DFT results

According to TPSS, Fe₆ZrSi₆ (space group P6/mmm) (remark: not the ground state) has a net spin moment of 0.6 μB/atom.
According to AM05, ZnLaSbS (space group P4/nmm) has an average DOS within approximately ±0.4 eV of the Fermi level of 0.126 states/eV per atom.
At the PBE level, Al₃ScC₃ (space group P6₃/mmc) shows a lattice parameter along the a axis of 3.361 angstrom and a lattice parameter c of 16.79 angstrom. In experiments on it, a = 3.355, c = 16.776 Å.
According to PBEsol, the (112̄0) face of Sn₃CuAu₂ (space group R3̄c) (d_slab = 11.1 Å) has a work function of 4.4 eV.